* Ta2Te3 (No. 12): r²SCAN+rVV10 interfacial adhesion work with MgO(001) computed using r2SCAN+rVV10 0.34 J/m^2, γ_int with MgO(001) (r2SCAN+rVV10) 1.11 J/m^2
* MgTa2Ni9 (No. 123), partner: MgO(001): r²SCAN+rVV10 interfacial adhesion work with MgO(001) computed using r2SCAN+rVV10 0.94 J/m^2